DFT results

With DD-PBE0 on HSE06 geometries, we obtain for Ti on the Hf site neighboring the O vacancy in monoclinic hafnium oxide (charge -1, spin 1/2, on the O site with 3 Hf at a mean 2.08 Å, about C1 symmetry, nucleus: Hf with 6 O at 2.03 to 2.28 Å, 3.79 Å from the atom with the most spin) an integrated spin magnetization in the atom's Voronoi volume of -0.083 electrons.
Calculations on gaseous AlCl(PH3)⁻ (doublet, anion of: chloro(phosphine)aluminium) with ωB97X-D3(BJ) yield an Al–Cl distance of 2.336 angstrom, an Al–P distance of 2.509 angstrom and a Cl-Al-P bond angle of 85 °.
Calculations on the Si(NHSiH₃)₃-NH₂ + NH₄⁺/HF₂⁻ reaction in water (Si–N cleavage, silicon nitride cluster model) (3 more waters included explicitly, 1 mol dm⁻³ etchant with its components already associated, proceeds associatively) with ωB97M-V/SMD//B3LYP-D4 (remark: this method missed its lab check; ωB97M-V's Si-N barriers are far below those from measured etch rates) yield a maximum Gibbs energy rise from the reactants or any minimum to a later transition state at 25 °C of 31.2 kJ/mol and a log10 of the Eyring rate constant per bond (s⁻¹) at 25 °C and 1 M preassociated etchant of 7.3.
With harmonic transition-state theory on rev-vdW-DF2, we obtain for the reaction CH3OH* → CH3* + OH* on Si-terminated C49-TiSi2(021) (axes a < c < b) (remark: this method missed its lab check on barriers; a structure isn't fully relaxed; a lower path, on which other bonds change too, may exist) a log10 k_fwd (s⁻¹) at 200 °C of 7.1, a log10 k_fwd (s⁻¹) at 300 °C of 8.2, a log10 k_fwd (s⁻¹) at 400 °C of 9.0, a log10 of the reverse reaction rate per site in s⁻¹ at unit coverages and 300 °C of -11.0 and a log10 of the reaction probability per gas-surface collision at 300 °C of -3.7.
With r2SCAN+rVV10, we obtain for single-layer Ga₂S₃ with an α-In₂Se₃-type structure (at -1% biaxial strain, in a form that is polar, but stacked as AbBaC, on the polar form's lattice) (remark: not checked against measurements) a ΔE_tot w.r.t. the polar polymorph of 6.75 meV per 5-atom cell.
With transition-state theory on r2SCAN+rVV10, we obtain for the reaction HfCp(NMe2)3 → Hf(C5H5)(NMe2)2* + NMe2* (HfCp(NMe2)3 = (cyclopentadienyl)tris(dimethylamido)hafnium) at a full inhibitor layer of octylphosphonic acid (bound by OctPO3H2 → PC8H18O3* + ½ H2; 5.4 per nm²) on bare W(110) (1.48 nm² cell, gas at 10 Pa) (remark: not checked against measurements; a structure isn't fully relaxed; a surface atom is drawn up, over an unknown barrier; from a constrained structure, not a true saddle; its electronic state is in doubt; the final products' energy is unknown; with estimated vibrations) a log10(net TOF / s⁻¹) at 150 °C, without competing reactions of -165.8, a log10(net TOF / s⁻¹) at 250 °C, without competing reactions of -135.5 and a log10(net TOF / s⁻¹) at 350 °C, without competing reactions of -114.8.
Calculations on the reaction Ru(EtCp)(dmpd)* + O* → Ru(dmpd)* + cyclo[C(CH2CH3)(O)CHCHCHCH]* on Ru(10-15) (dmpd: 2,4-dimethylpentadienyl) with harmonic transition-state theory on optB88-vdW//rev-vdW-DF2 (remark: the same calculation in rev-vdW-DF2 missed its lab check on barriers; the saddle is only one stage's, and another may be higher; a lower path, on which other bonds change too, may exist; the barrier may be far too high, as the path may not begin at the reactant's lowest pose; DFT didn't follow the whole path) yield a log10 of the forward rate constant in site⁻¹ s⁻¹ at 200 °C and unit coverages of -15.5, a log10 of the forward rate constant in site⁻¹ s⁻¹ at 300 °C and unit coverages of -10.6, a log10 of the forward rate constant in site⁻¹ s⁻¹ at 400 °C and unit coverages of -7.1 and a log10 of the reverse reaction rate per site in s⁻¹ at unit coverages and 300 °C of -12.0.
Calculations on gaseous W(OH)ClF4 with ωB97X-D3(BJ) yield a μ of 3.58 D.
With LAK ΔSCF on r2SCAN geometries, we obtain for an In atom (neighbours O at 2.10, 2.16, 2.20, 2.22 and 2.57 Å; H at 1.91 Å; nearest metal In at 3.22 Å; 1.91 Å from the defect) at an O vacancy holding one H (charge +1; as H on metal; the missing O was bonded to 4 In; nearest metals In at 2.2 Å, In at 2.3 Å, In at 2.4 Å, In at 2.5 Å and In at 3.7 Å) in amorphous In-Ga oxide (In:Ga = 1:1) (remark: not checked against measurements; a learned potential made the glass; without the cell's charged background, about 0.2 eV higher per unit of positive charge) an In 3d binding energy relative to the average for indium in the defect-free film of 0.07 eV.
With ωB97M-V//r2SCAN+rVV10, we obtain for an inhibitor layer of 1,2,4-triazole (bound by triazole + NH2* → C2H2N3* + NH3) on amorphous Si₃N₄ with 4.3 NH₂ and 4.3 NH per 100 Å² of surface (surface cell area 1.16 nm²) (remark: r2SCAN+rVV10 missed its lab check on layers' densities and losses; one patch of a glass that a learned potential made; the slab has a lower form; this layer may not form) a ΔE_rxn per added molecule, 0 → 0.9 nm⁻² of -0.54 eV, a ΔE_rxn per added molecule, 0.9 → 1.7 nm⁻² of -0.47 eV, a ΔE_rxn per added molecule, 1.7 → 2.6 nm⁻² of -0.16 eV, a ΔE_rxn per added molecule, 2.6 → 3.4 nm⁻² of 0.05 eV and a ΔE_rxn per added molecule, 3.4 → 4.3 nm⁻² of -0.01 eV.
Calculations on the transition state of the gas-phase protolysis MoH2Cp2 + HCOOH → MoH2(HCOO)Cp + CpH (reaction path with 2S+1 = 1) with ωB97X-D3(BJ) yield an imag. freq. (abs. value) of 239 1/cm and a Hirshfeld fragment charge (first reactant) of 0.53 e.
Calculations on gaseous ZrHCl⁺ (doublet, cation of: chlorohydridozirconium) with ωB97X-D3(BJ) yield an E_ZPE of 0.167 eV.